First-principles data

Within r2SCAN+U, fresnoite-type Na<sub>2</sub>VO(P<sub>2</sub>O<sub>7</sub>) is found to have a V 3d orbital occupancy per atom of 3.0, an occupied V 3d band center relative to the valence band maximum of -3.46 eV, a P 3p orbital occupancy per atom of 1.1, an occupied P 3p band center relative to the valence band maximum of -6.68 eV, an O 2p orbital occupancy per atom of 5.0 and an occupied O 2p band center relative to the valence band maximum of -4.27 eV.
Within r2SCAN+rVV10, the lead ytterbium sulfide PbYb<sub>2</sub>S<sub>4</sub> (Pnma, orthorhombic) is found to have a S 3p orbital occupancy per atom of 4.6 and an occupied S 3p band centre relative to E<sub>F</sub> of -3.42 eV.
Ag<sub>2</sub>Ga<sub>3</sub> intermetallic (Fdd2, orthorhombic) was studied in r²SCAN, where its Ag 4d orbital occupancy per atom equals 9.7, its occupied Ag 4d band centre relative to E<sub>F</sub> equals -5.45 eV, its Ga 4s orbital occupancy per atom equals 1.3, its occupied Ga 4s band centre relative to E<sub>F</sub> equals -6.09 eV, its Ga 4p orbital occupancy per atom equals 2.1 and its occupied Ga 4p band centre relative to E<sub>F</sub> equals -3.92 eV.
Within r²SCAN, VRhIrGa intermetallic (I-4m2, tetragonal) is found to have a V 3d orbital occupancy per atom of 3.7, an occupied V 3d band centre relative to E<sub>F</sub> of -2.57 eV, a Rh 4d orbital occupancy per atom of 8.3, an occupied Rh 4d band centre relative to E<sub>F</sub> of -3.16 eV, an Ir 5d orbital occupancy per atom of 8.0 and an occupied Ir 5d band centre relative to E<sub>F</sub> of -3.45 eV.
the potassium silver magnesium chloride KAgMg<sub>2</sub>Cl<sub>6</sub> (C2/c, monoclinic) was studied in r2SCAN+rVV10, where its K 3p orbital occupancy per atom equals 6.0, its occupied K 3p band center relative to the valence band maximum equals -11.74 eV, its Ag 4d orbital occupancy per atom equals 9.9, its occupied Ag 4d band center relative to the valence band maximum equals -1.51 eV, its Cl 3p orbital occupancy per atom equals 5.7 and its occupied Cl 3p band center relative to the valence band maximum equals -2.33 eV.
Within r2SCAN+rVV10, the silver indium aluminum telluride AgInAl<sub>4</sub>Te<sub>8</sub> (C2, monoclinic) is found to have a Te 5s orbital occupancy per atom of 1.7, an occupied Te 5s band center relative to the valence band maximum of -11.07 eV, a Te 5p orbital occupancy per atom of 4.4 and an occupied Te 5p band center relative to the valence band maximum of -2.51 eV.
LuNpPO (Pmc2<sub>1</sub>, orthorhombic) was studied in r²SCAN, where its Lu 5d orbital occupancy per atom equals 1.7, its occupied Lu 5d band centre relative to E<sub>F</sub> equals -3.60 eV, its Lu 4f orbital occupancy per atom equals 14, its occupied Lu 4f band centre relative to E<sub>F</sub> equals -5.35 eV, its Np 6d orbital occupancy per atom equals 1.9 and its occupied Np 6d band centre relative to E<sub>F</sub> equals -3.70 eV.
Y<sub>5</sub>PtGa<sub>2</sub> intermetallic (Pbam, orthorhombic) was studied in r²SCAN, where its Ga 4p orbital occupancy per atom equals 2.6 and its occupied Ga 4p band centre relative to E<sub>F</sub> equals -1.39 eV.
Within r²SCAN, the silver lead fluoride Ag<sub>7</sub>PbF<sub>12</sub> (Cm, monoclinic) is found to have an Ag 4d orbital occupancy per atom of 9.7, an occupied Ag 4d band centre relative to E<sub>F</sub> of -1.97 eV, a Pb 6s orbital occupancy per atom of 1.9, an occupied Pb 6s band centre relative to E<sub>F</sub> of -5.96 eV, a Pb 6p orbital occupancy per atom of 0.7 and an occupied Pb 6p band centre relative to E<sub>F</sub> of -4.33 eV.
Within r²SCAN, LaCrFe<sub>11</sub> intermetallic (Imm2, orthorhombic) is found to have a Fe 3d orbital occupancy per atom of 6.7 and an occupied Fe 3d band centre relative to E<sub>F</sub> of -2.63 eV.
Within r²SCAN, ScCu4Zn (F-43m) is found to have a Sc 3d orbital occupancy per atom of 2.1, an occupied Sc 3d band centre relative to E<sub>F</sub> of -2.40 eV, a Cu 3d orbital occupancy per atom of 9.8, an occupied Cu 3d band centre relative to E<sub>F</sub> of -3.26 eV, a Zn 3d orbital occupancy per atom of 10 and an occupied Zn 3d band centre relative to E<sub>F</sub> of -7.38 eV.
SrNb(PO4)2 (C2/m) was studied in r²SCAN, where its Nb 4d orbital occupancy per atom equals 2.8, its occupied Nb 4d band center relative to the valence band maximum equals -5.10 eV, its P 3p orbital occupancy per atom equals 1.0, its occupied P 3p band center relative to the valence band maximum equals -7.83 eV, its O 2p orbital occupancy per atom equals 5.0 and its occupied O 2p band center relative to the valence band maximum equals -5.63 eV.
Within r²SCAN, Pd3Bi (Pmmn) is found to have a Pd 4d orbital occupancy per atom of 9.4, an occupied Pd 4d band centre relative to E<sub>F</sub> of -2.63 eV, a Bi 6s orbital occupancy per atom of 1.7, an occupied Bi 6s band centre relative to E<sub>F</sub> of -11.22 eV, a Bi 6p orbital occupancy per atom of 3.0 and an occupied Bi 6p band centre relative to E<sub>F</sub> of -4.23 eV.
TlSrSeCl (R3m, rhombohedral) was studied in r2SCAN+rVV10, where its Tl 6s orbital occupancy per atom equals 1.9, its occupied Tl 6s band center relative to the valence band maximum equals -4.03 eV, its Tl 6p orbital occupancy per atom equals 1.0, its Se 4p orbital occupancy per atom equals 5.0, its occupied Se 4p band center relative to the valence band maximum equals -1.15 eV and its Cl 3p orbital occupancy per atom equals 5.7.
Within r²SCAN, VRh<sub>3</sub>Pt<sub>2</sub> intermetallic (Cmmm, orthorhombic) is found to have a V 3d orbital occupancy per atom of 3.7, an occupied V 3d band centre relative to E<sub>F</sub> of -2.55 eV, a Rh 4d orbital occupancy per atom of 8.2, an occupied Rh 4d band centre relative to E<sub>F</sub> of -2.96 eV, a Pt 5d orbital occupancy per atom of 8.9 and an occupied Pt 5d band centre relative to E<sub>F</sub> of -3.73 eV.
Within r2SCAN+rVV10, Rb3Ag2PdCl9 (P-3m1) is found to have a Cl 3p orbital occupancy per atom of 5.5 and an occupied Cl 3p band centre relative to E<sub>F</sub> of -2.69 eV.